First-principles data

At the PBEsol+D3(BJ) level, InGa2P3 (space group P3m1) (under biaxial strain of +1% in the (0001) plane) shows a reciprocal of the direction-averaged inverse hole effective mass of 0.194 m₀, an energy relative to the unstrained structure of 2.292 meV atom⁻¹ and an average in-plane stress (tensile positive) of 1.696 GPa. According to PBE+D3(BJ), InGa3Se2S2 (space group P3m1) (under 1 GPa) has a reciprocal of the direction-averaged inverse hole effective mass of 0.274 m₀. According to r²SCAN, ordered Cd0.8Zn0.2Se (space group I-4m2) (+0.8% axial strain in the [001] direction) has a reciprocal of the direction-averaged inverse hole effective mass of 0.239 m₀, an energy relative to the unstrained structure of 0.165 meV atom⁻¹ and a σ (uniaxial, tension positive) of 0.262 GPa. At the DFT-LDA level, MgSnGe2N4 (space group Cm) shows a reciprocal of the direction-averaged inverse hole effective mass of 0.785 m₀. At the GGA-PBEsol level, ordered Hf0.5Ti0.5S2 (space group Pc) shows a reciprocal of the direction-averaged inverse hole effective mass of 0.508 m₀. At the GGA-PBE level, Cs3AuTe (space group P6_3/mmc) shows a reciprocal of the direction-averaged inverse hole effective mass of 2.775 m₀. At the optB88-vdW level, ideal beta-cristobalite GeO2 (remark: doubtful) shows a reciprocal of the direction-averaged inverse hole effective mass of 1.840 m₀. At the LAK level, ordered Mg0.375Zn0.625S (space group Pm) shows a reciprocal of the direction-averaged inverse hole effective mass of 0.626 m₀.